{"compound": "restructured bare (001) surface of monoclinic HfO2 following uptake of 5.7 HF per nm²", "system": "A = 1.05 nm² per surface cell", "method": "r²SCAN+rVV10", "remark": "a rebuilt layer, which a real surface needn't reach; from a provisional projection", "mean F-Hf ICOHP for added F bonded to 2 Hf [eV]": -3.79, "mean ICOBI per F–Hf bond, added F with 2 Hf neighbours": 0.38}